r²SCAN+rVV10 gives InScN2 (P3m1) (remark: doubtful) an orientationally averaged effective hole mass (harmonic average) of 0.299 mₑ.
PET-OMat-S (machine-learned potential) predicts that La2CoAg (P21/m) (remark: doubtful: it relaxed to a cell whose proportions differ from the given one's by over 8%; without LO-TO splitting) has a highest-frequency Γ mode without LO–TO splitting of 139 cm^-1.
DFT (r2SCAN) gives Ag1 In1 Mg1 S1 Se2 (P1, no. 1) (ordered P1 structure with 50% unlike-atom pairs) a formation energy of -0.86 eV/atom.
mBJ predicts that Bi1 In1 O8 Ta2 (I-4, no. 82) (lattice fixed to that of InBiV2O8) has an orientationally averaged effective hole mass (harmonic average) of 2.432 mₑ.
vdW-DF-C09 gives Hf1 O5 Se1 Zr1 (Pm, no. 6) (-1% [010] uniaxial strain) a calculated band gap E_g of 0.87 eV.
DFT-PBEsol predicts that Ge1 O3 Ti1 (P4mm, no. 99) (pressure: 4 GPa) (remark: doubtful) has an electron effective mass of 1.03 mₑ.
MACE-MPA-0 (machine-learned potential) gives Co2 Fe1 Mn1 Ni4 (Pmm2, no. 25) (under biaxial strain of -4.5% in the (001) plane) a cell volume per atom of 10.9 Å³/atom.
vdW-DF3-opt1 gives Cu1 Pt1 Sc1 Tl1 (F-43m, no. 216) a cell volume per atom of 17.2 Å³/atom.